Cu3RhAl4 (space group Cmmm) | r2SCAN meta-GGA | density of states within about 0.2 eV of the Fermi energy: 0.197 states/eV per atom
Cu2MoNi (space group P4/mmm, #123) | PBEsol+SOC | density of states within about 0.2 eV of the Fermi energy: 1.495 states/eV per atom